Formula & Space group & System & Method & Remark & Result \\
\hline
Ta$_{2}$Ba$_{3}$O$_{7}$ & I4/mmm & neutral vacancy on the O sublattice (V$_\text{O}$) (site 3 of 3), 24-atom cell & LDA & - & D(E) averaged from about 0.4 eV below to about 0.4 eV above E$_{F}$ 0.345 states/eV per atom \\
Al$_{3}$PdCa$_{2}$ & P6$_{3}$/mmc & - & HSE03 & - & D(E) averaged from about 0.4 eV below to about 0.4 eV above E$_{F}$ 0.369 states/eV per atom \\
Ga$_{4}$Ca & P$\bar{1}$ & neutral vacancy on the Ga sublattice (V$_\text{Ga}$) (site 2 of 2), 25-atom cell & GGA-PBEsol & - & D(E) averaged from about 0.4 eV below to about 0.4 eV above E$_{F}$ 0.318 states/eV per atom \\
Ga$_{2}$ZnRh$_{4}$Mg & P4/mmm & Hg replacing Zn (Hg$_\text{Zn}$), 1 in 4 & r2SCAN+rVV10 & - & D(E) averaged from about 0.4 eV below to about 0.4 eV above E$_{F}$ 0.299 states/eV per atom \\
Rh$_{9}$La$_{2}$Sr & R$\bar{3}$m & neutral vacancy on the La sublattice (V$_\text{La}$), 36-atom cell & r2SCAN+D3(BJ)-ATM+SOC & - & D(E) averaged from about 0.4 eV below to about 0.4 eV above E$_{F}$ 1.111 states/eV per atom \\
Pt$_{6}$CoMn & P4/mmm & neutral antisite Co on the Pt sublattice (Co$_\text{Pt}$) (next to 4 Co and 8 Pt), 32-atom cell & r²SCAN & not the ground state & D(E) averaged from about 0.4 eV below to about 0.4 eV above E$_{F}$ 0.705 states/eV per atom; spin polarization P close to the Fermi level -6.45 %; maximum atom-resolved spin moment 4.176 μ_B \\
PuO & R$\bar{3}$m & neutral vacancy on the O sublattice (V$_\text{O}$), 28-atom cell & r²SCAN & doubtful & D(E) averaged from about 0.4 eV below to about 0.4 eV above E$_{F}$ 0.851 states/eV per atom \\
LaPt4Ag & F-43m & Au substituting for Ag, 1 in 4 & r²SCAN & - & D(E) averaged from about 0.4 eV below to about 0.4 eV above E$_{F}$ 0.543 states/eV per atom \\